Q: What does HSE03 give for Ca3Mg2Cu2As4 (P-3m1)?
A: The theoretical direct gap E_g,dir is 1.307 eV and the median photon energy of the optical transitions is 3.964 eV.